First-principles data

MgIn2SbP (P63mc, #186) by MACE-MPA-0 (machine-learned potential) → lowest ω_opt(Γ) (< 0 if imaginary) 23.82 cm-1
ScGaAlN3 (P3m1, #156) by DFT (PBEsol) → lowest ω_opt(Γ) (< 0 if imaginary) 134.7 cm-1, relative permittivity εr (electronic contribution, averaged over directions) 8.011, static refractive index n(0) averaged over directions 2.830
Ti6GaSn (P-6m2) by SevenNet-l3i5 (machine-learned potential) → lowest ω_opt(Γ) (< 0 if imaginary) 101.3 cm-1
ordered Mg0.5Cd0.5Cl2, ultrathin sheet, +1% uniaxial strain in its plane, at right angles to a shortest lattice vector by DFT (PBEsol) → lowest ω_opt(Γ) (< 0 if imaginary) 69.84 cm-1
Ca2OsH6 (Fm-3m, #225), +2% biaxial strain in the (110) plane by DFT (PBE) → lowest ω_opt(Γ) (< 0 if imaginary) 145.6 cm-1
KAgTe (P4/nmm, #129) by DFT (PBE) → lowest ω_opt(Γ) (< 0 if imaginary) 15.95 cm-1
ordered Sn0.5Ge0.5S1.5Se0.5 (P1, #1) by DFT-LDA → lowest ω_opt(Γ) (< 0 if imaginary) 57.16 cm-1
Cs2GeI6 (Fm-3m, #225) by PW91 → lowest ω_opt(Γ) (< 0 if imaginary) 23.78 cm-1
CuPt-ordered Ga0.5Al0.5As, at 0.5 GPa by DFT (PBE) → lowest ω_opt(Γ) (< 0 if imaginary) 65.77 cm-1
ordered Mg0.5Zn0.5O (R-3m, #166), -2.25% uniaxial strain along [0001], other dimensions held by PBE+U+D3(BJ)-ATM → lowest ω_opt(Γ) (< 0 if imaginary) 179.9 cm-1, relative permittivity εr (electronic contribution, averaged over directions) 3.979
TaMoCo2 (Cmmm, #65), +2.4% shear strain between [001] and [100] by PET-OMat-S (machine-learned potential) → lowest ω_opt(Γ) (< 0 if imaginary) 63.20 cm-1
Cs4Au6S5 (P31m, #157), +1% uniaxial strain along [0001] by r2SCAN meta-GGA → lowest ω_opt(Γ) (< 0 if imaginary) 23.84 cm-1, relative permittivity εr (electronic contribution, averaged over directions) 4.122, static refractive index n(0) averaged over directions 2.030, signed birefringence (nε − nω) -0.251
half-Heusler HfNiSi, -1.5% biaxial strain in the (001) plane by PET-OMat-S (machine-learned potential) → lowest ω_opt(Γ) (< 0 if imaginary) 245.8 cm-1
Ni2In-type Rb2S (P63/mmc) by DFT (PBEsol) → lowest ω_opt(Γ) (< 0 if imaginary) 26.00 cm-1, relative permittivity εr (electronic contribution, averaged over directions) 3.932, static refractive index n(0) averaged over directions 1.983, signed birefringence (nε − nω) -0.051
LiNbO2 (P63/mmc), -0.5% biaxial strain in the (0001) plane by DFT (PBE) → lowest ω_opt(Γ) (< 0 if imaginary) 66.12 cm-1, relative permittivity εr (electronic contribution, averaged over directions) 8.561
ordered Si0.5Ge0.5 (P21/m, #11), +2% biaxial strain in the (001) plane by MACE-MPA-0 (machine-learned potential) → lowest ω_opt(Γ) (< 0 if imaginary) 90.58 cm-1
ordered In0.5Al0.5N (Pmc21, #26), +0.8% biaxial strain in the (001) plane by PET-OMat-S (machine-learned potential) → lowest ω_opt(Γ) (< 0 if imaginary) 96.47 cm-1
GaBP2 (R3m, #160), -1% uniaxial strain along [0001] by MACE-MPA-0 (machine-learned potential) → lowest ω_opt(Γ) (< 0 if imaginary) 117.2 cm-1
ordered AlP0.5As0.5 (P-4m2, #115) by DFT (PBEsol) → lowest ω_opt(Γ) (< 0 if imaginary) 114.0 cm-1, relative permittivity εr (electronic contribution, averaged over directions) 8.912, static refractive index n(0) averaged over directions 2.985
Mg3Ni3As4 (P-43m, #215) by MACE-MPA-0 (machine-learned potential) → lowest ω_opt(Γ) (< 0 if imaginary) 70.40 cm-1
GaSc2B3Sb6 (P3m1, #156) by PET-MAD-S 1.6 (machine-learned potential) → lowest ω_opt(Γ) (< 0 if imaginary) -28.21 cm-1
TiSnSe4 (P3m1, #156), +1.5% uniaxial strain along [0001] by DFT-LDA → lowest ω_opt(Γ) (< 0 if imaginary) 17.91 cm-1
CoAu3 (Pm-3m) by PET-OMat-S (machine-learned potential) (remark: not the ground state) → lowest ω_opt(Γ) (< 0 if imaginary) 73.00 cm-1
tetragonal WO3 (P4/ncc), at 2 GPa by DFT (PBEsol) → lowest ω_opt(Γ) (< 0 if imaginary) -85.61 cm-1
In3Ga2SbN6 (P3m1) by PET-OMAD-S (machine-learned potential) → lowest ω_opt(Γ) (< 0 if imaginary) -31.69 cm-1
Ti2Ta2Ir5Ni (P4mm, #99) by PET-OMat-S (machine-learned potential) → lowest ω_opt(Γ) (< 0 if imaginary) 44.36 cm-1
ordered Ga0.5Al0.5Ru (Fm-3m, #225), on the lattice of GaNi2Al by r2SCAN meta-GGA → lowest ω_opt(Γ) (< 0 if imaginary) 239.0 cm-1
HfGeO4 (hafnium germanate) (P-4m2, #115) by DFT (PBE) → lowest ω_opt(Γ) (< 0 if imaginary) 30.77 cm-1
InP (indium phosphide), +1.2% biaxial strain in the (001) plane by Vashishta (force field) → lowest ω_opt(Γ) (< 0 if imaginary) 311.2 cm-1
Ga2AlPAs2 (Imm2, #44) by GFN1-xTB (tight binding) → lowest ω_opt(Γ) (< 0 if imaginary) 63.98 cm-1
Zr5CN4 (R-3m) by PET-MAD-S 1.6 (machine-learned potential) → lowest ω_opt(Γ) (< 0 if imaginary) 101.5 cm-1
ordered In0.5Ga0.5P0.5Sb0.5 (Pmm2, #25), +1% biaxial strain in the (001) plane by CHGNet 0.3.0 (machine-learned potential) (remark: doubtful: it relaxed to a cell whose proportions differ from the given one's by over 8%) → lowest ω_opt(Γ) (< 0 if imaginary) 44.66 cm-1